α-Al2O3 (R-3c), Si on Al's site, charge 0, spin 1/2, about C3 symmetry, nucleus: Al with 6 O at 1.84 to 1.98 Å, 3.37 Å from the atom with the most spin, mean of 3 alike | r2SCAN on HSE06 geometries (remark: this charge is never the stable one; the isotropic part lacks core polarization) | isotropic component of the aluminum-27 hyperfine interaction: 14.9 MHz | axial part b of the aluminum-27 hyperfine interaction (A∥ = A_iso + 2b): 0.89 MHz